Calculations on monoclinic Cu2 In2 O1 S3 (Cm) with PBEsol yield an E_form of -0.50 eV/atom.
With HSE06, we obtain for TiPdNiAl (F-43m) an E_form of -0.73 eV/atom.
Calculations on hexagonal Mg5 O6 Zn1 (P6̄m2) with r²SCAN yield an E_form of -2.75 eV/atom.
With optB86b-vdW, we obtain for Li2InAlSe4 (I-4) (remark: doubtful: it includes the strain energy of another functional's geometry) an E_form of -0.98 eV/atom.
Calculations on trigonal C6 Cu3 Fe1 N6 (P3̄1m) with PET-OMat-S (machine-learned potential) (remark: doubtful: it relaxed to a cell whose proportions differ from the given one's by over 8%) yield an E_form of 0.22 eV/atom.
Calculations on rhombohedral Cu3 V1 Y2 (R3̄m) with HSE06 yield an E_form of -0.13 eV/atom.
With optPBE-vdW, we obtain for rhombohedral As1 Li2 Nb1 O6 (R3̄) an E_form of -2.20 eV/atom.
Calculations on trigonal C3 Ta3 W2 Zr1 (P3m1) with PET-OMat-S (machine-learned potential) yield an E_form of -0.43 eV/atom.
With r²SCAN, we obtain for hexagonal As1 B1 Ca3 O3 (P6₃/mmc) an E_form of -2.63 eV/atom.
With BEEF-vdW, we obtain for tetragonal As4 B3 Sb1 (P4̄m2) an E_form of 0.17 eV/atom.
Calculations on trigonal C3 Ge2 Si1 (P3m1) with PBEsol yield an E_form of 0.17 eV/atom.
Calculations on tetragonal Ga1 Mg1 Ru1 (I4mm) with HSE06 yield an E_form of -0.34 eV/atom.
With rev-vdW-DF2, we obtain for monoclinic Bi1 O3 Sc1 (C2/m) (remark: doubtful: it includes the strain energy of another functional's geometry) an E_form of -2.55 eV/atom.
With SevenNet-0 (machine-learned potential), we obtain for ScMnCo4 (F-43m) an E_form of -0.15 eV/atom.
With AM05, we obtain for hexagonal Ag3 Nb4 (P6/mmm) (remark: doubtful: it includes the strain energy of another functional's geometry) an E_form of 0.29 eV/atom.
With TM, we obtain for V8Pt (I4/mmm) an E_form of -0.21 eV/atom.